First-principles data

DFT (r2SCAN) gives rhombohedral WLaN3 (absolute temperature 300 K) a lattice thermal conductivity (κ_l) along [100] of 7.8 W m⁻¹ K⁻¹, a κ_ph ∥ b of 7.8 W m⁻¹ K⁻¹ and a c-axis lattice thermal conductivity of 6.9 W m⁻¹ K⁻¹. HSE06 with spin–orbit coupling gives electrons in SnPtTe (Pca21) a Seebeck coefficient at room temperature and a carrier concentration of 1e+18 cm⁻³ of -214 μV K⁻¹, a Seebeck coefficient at room temperature and a carrier concentration of 1e+19 cm⁻³ of -220 μV K⁻¹, a Seebeck coefficient at room temperature and a carrier concentration of 1e+20 cm⁻³ of -70 μV K⁻¹ and a Seebeck coefficient at room temperature and a carrier concentration of 1e+21 cm⁻³ of -31 μV K⁻¹. DFT (r2SCAN) predicts that zircon-type ZrSiO4 has a constant-volume specific heat (Cv, 298 K) of 0.541 J/(g K). DFT (PBEsol) gives Cu3Au-type Pt3Mn an EPC constant λ for minority-spin electrons of 0.33 and a spin-resolved λ_tr for the minority channel of 0.35. DFT (r2SCAN) predicts that Mg7Cu2O9 (P-1) (absolute temperature 300 K) has a third-order force as a percentage of the second-order force for classical thermal displacements of 14 and a percent 4-phonon contribution to τ⁻¹ of heat-carrying phonons of 7. HSE06 with spin–orbit coupling gives CaSn4Se5 (Immm) an undoped electrical conductivity over relaxation time along the c axis at room temperature of 0.0076 ×10¹⁸ per Ω m s, an undoped electrical conductivity over relaxation time along the c axis at 600 K of 0.18 ×10¹⁸ per Ω m s and an undoped electrical conductivity over relaxation time along the c axis at 900 K of 0.63 ×10¹⁸ per Ω m s. DFT (r2SCAN) gives Ho5S7 (C2/m) a TCR at room temperature of 0.36 % per K, an electrical resistivity at 77 K of 12 uOhm cm, a 300 K resistivity of a 8 nm line along the most conductive of the three axes of 57 uOhm cm, a 300 K current-weighted mean free path of conduction electrons of 8.5 nm, a Drude relaxation time at room temperature of 13 fs and a Wiedemann–Franz electronic thermal conductivity at room temperature of 9.9 W m⁻¹ K⁻¹. r2SCAN+U gives ScV(PO4)2 (C2/m) a u_rms(P) along a at 298 K of 0.060 Å, an rms vibrational amplitude of P in the b direction at 298 K of 0.060 Å, a P c-axis RMS displacement at 298 K of 0.067 Å, a u_rms(O) along a at 298 K of 0.080 Å, an rms vibrational amplitude of O in the b direction at 298 K of 0.081 Å and an O c-axis RMS displacement at 298 K of 0.080 Å.